Q: What does SevenNet-0+D3(BJ) (machine-learned potential) give for MgCdZn2Te2S2 (space group Cm, No. 8)?
A: The transverse elastic wave velocity in the polycrystal is 1.665 km s⁻¹ and the Debye temperature from elastic wave velocities is 189.6 K.